{"formula": "Na₂YAgIBr₅", "sg": "P1", "xc": "HSE06 hybrid DFT", "energy of formation [eV per atom]": -1.63}
{"formula": "Ba₂ZrPtO₆", "sg": "Fm3̄m", "xc": "WC", "remark": "doubtful: it includes the strain energy of another functional's geometry", "energy of formation [eV per atom]": -2.52}
{"formula": "SrPbSn₂O₆", "sg": "Imm2", "xc": "MACE-MPA-0 (machine-learned potential)", "energy of formation [eV per atom]": -1.97}
{"formula": "Ba₂RuAlO₆", "sg": "Fm3̄m", "xc": "HSE06 hybrid DFT", "remark": "not the ground state", "energy of formation [eV per atom]": -2.33}
{"formula": "Sr₂CuZn", "sg": "Amm2", "xc": "vdW-DF2", "energy of formation [eV per atom]": -0.35}
{"formula": "Lu₅C", "sg": "R3̄m", "xc": "r2SCAN meta-GGA", "energy of formation [eV per atom]": -0.23}
{"formula": "AuNi₂Zn", "sg": "I4̄m2", "xc": "HSE06 hybrid DFT", "energy of formation [eV per atom]": -0.04}
{"formula": "GaSc2In3N6", "sg": "P3m1", "xc": "PET-OMat-S (machine-learned potential)", "energy of formation [eV per atom]": -0.49}